With r2SCAN, we obtain for a neutral Li interstitial defect (Li_{i}) in Na2NiAlF7 weberite (44-atom cell, from the pure elements) (remark: doubtful: it includes the strain energy of another functional's geometry) an E_form of 0.31 eV.